Computed values

compound	symmetry	functional	remark	top zone-centre optical mode [cm⁻¹]
hexagonal CeSeH	P63/mmc, hexagonal	PBEsol	without LO-TO splitting	1058